A single oxygen impurity atom in GaAl2C [P6_3/mmc, No. 194] was studied in r2SCAN, where its E_sol(O_C) equals -5.23 eV, its solution energy of O on the C site at saturation equals 0.29 eV and its change in supercell volume on replacing one carbon atom with oxygen equals -5.7 Å3. Ag3BiAl4O12 [Im-3, No. 204] was studied in HSE06, where its computed band gap equals 2.27 eV. Ca2MnZr3O9 [P-3] was studied in r2SCAN, where its largest atom-resolved magnetic moment equals 4.18 Bohr magnetons, its magnetisation μ0M equals 0.00 T and its FM stabilisation energy against the most favourable competing order equals -8 meV per magnetic atom. Within r2SCAN+rVV10, CaYSi2Te6(20-1) surface [P2_1, No. 4] is found to have a surface energy σ of 0.43 J m⁻².